When In3Ga4As7 (indium gallium arsenide) (No. 160) (constrained to the In3Ga4P7 lattice) is calculated with DFT (PBEsol), the average nearest-neighbor distance ⟨d_NN⟩ is 2.407 Å and the mean bond length between the As site and its 4 nearest neighbours is 2.441 Å. When HgZnSSe (No. 156) ((10-10) biaxial strain, ε_∥ = -3.6%, ε_⊥ = 0) is calculated with DFT (PBEsol), the average nearest-neighbor distance ⟨d_NN⟩ is 2.402 Å, the min. Se–1NN distance is 2.384 Å and the maximum first-shell bond length around selenium is 2.714 Å. When RbKPtI6 (rubidium potassium platinum iodide) (No. 216) (uniaxial strain ∥ [111]: +1.5%, transverse dimensions constant) is calculated with DFT (PBEsol), the average nearest-neighbor distance ⟨d_NN⟩ is 2.949 Å, the min. K–1NN distance is 3.927 Å and the maximum first-shell bond length around potassium is 3.980 Å. When MnGa2Se4 (I-42m) (-2.4% biaxial strain in the (001) plane, other dimensions held) is calculated with DFT (PBE), the average nearest-neighbor distance ⟨d_NN⟩ is 2.454 Å, the min. Ga–1NN distance is 2.446 Å and the maximum first-shell bond length around gallium is 2.446 Å. We ran DFT (PBE) on an ultrathin sheet of InGa5Te5Se (biaxially strained in plane by +0.75%) and found that its average nearest-neighbor distance ⟨d_NN⟩ is 2.606 Å, its thickness between the outermost atoms is 5.415 Å, its min. Te–1NN distance is 2.689 Å and its maximum first-shell bond length around tellurium is 2.859 Å. When HgInGaTe4 (mercury indium gallium telluride) (No. 82) ((001) biaxial strain, ε_∥ = +2.25%, ε_⊥ = 0) is calculated with DFT (PBE), the average nearest-neighbor distance ⟨d_NN⟩ is 2.744 Å, the min. Ga–1NN distance is 2.685 Å and the maximum first-shell bond length around gallium is 2.685 Å. We ran r2SCAN meta-GGA on C36 Laves phase NbCo2 (uniaxial strain ∥ [1-100]: +2.4%, transverse dimensions constant) and found that its average nearest-neighbor distance ⟨d_NN⟩ is 2.490 Å, its min. Co–1NN distance is 2.335 Å and its maximum first-shell bond length around cobalt is 2.422 Å. We ran DFT (PBEsol) on OsFeSb3As (No. 6) (uniaxial strain ∥ [010]: +3%, transverse dimensions constant) and found that its average nearest-neighbor distance ⟨d_NN⟩ is 2.489 Å, its min. As–1NN distance is 2.388 Å and its maximum first-shell bond length around arsenic is 2.799 Å. We ran DFT (PBEsol) on MgCo6P4 (magnesium cobalt phosphide) (No. 187) (constrained to the MgRh6P4 lattice) and found that its average nearest-neighbor distance ⟨d_NN⟩ is 2.428 Å and its avg. 1NN shell distance (Co site) is 2.405 Å. We ran DFT (PBE) on Sc5PtSb3 (P63/mcm) (+3% biaxial strain in the (0001) plane, other dimensions held) and found that its average nearest-neighbor distance ⟨d_NN⟩ is 2.923 Å, its min. Sc–1NN distance is 2.771 Å and its maximum first-shell bond length around scandium is 3.199 Å. When MgY2GeO6 (P4/mmm) (on the lattice of MgLa2GeO6) is calculated with DFT (PBEsol), the average nearest-neighbor distance ⟨d_NN⟩ is 2.028 Å and the mean bond length between the Y site and its 12 nearest neighbours is 2.735 Å. When NbC2 (niobium carbide) (No. 191) (constrained to the NbB2 lattice) is calculated with DFT (PBEsol), the average nearest-neighbor distance ⟨d_NN⟩ is 2.002 Å and the mean bond length between the C site and its 3 nearest neighbours is 1.789 Å. We ran DFT (PBEsol) on Mo4FeS8 (molybdenum iron sulfide) (No. 216) (constrained to the V4FeS8 lattice) and found that its average nearest-neighbor distance ⟨d_NN⟩ is 2.273 Å and its mean bond length between the Mo site and its 6 nearest neighbours is 2.417 Å. When MoSeTe (No. 187) (shear strain of +5.4% between the [11-20] and [1-100] directions) is calculated with rev-vdW-DF2, the average nearest-neighbor distance ⟨d_NN⟩ is 2.623 Å, the min. Mo–1NN distance is 2.543 Å and the maximum first-shell bond length around molybdenum is 2.735 Å. When AlCu (P4/nmm) (on the lattice of NiCu) is calculated with DFT (PBE), the average nearest-neighbor distance ⟨d_NN⟩ is 2.471 Å and the mean bond length between the Al site and its 12 nearest neighbours is 2.561 Å. When CrB4 (Immm) (+3% biaxial strain in the (010) plane, other dimensions held) is calculated with DFT (PBEsol), the average nearest-neighbor distance ⟨d_NN⟩ is 1.850 Å, the min. B–1NN distance is 1.778 Å and the maximum first-shell bond length around boron is 1.860 Å.